First-principles data

Task: estimate the r2SCAN+rVV10 result for monoclinic ordered NaI0.25Cl0.75 [P2/c, #13].
Answer: mean atoms-in-molecules (AIM) basin volume for Na 9.4 Å^3, mean atoms-in-molecules (AIM) basin volume for I 48.9 Å^3 and mean atoms-in-molecules (AIM) basin volume for Cl 36.3 Å^3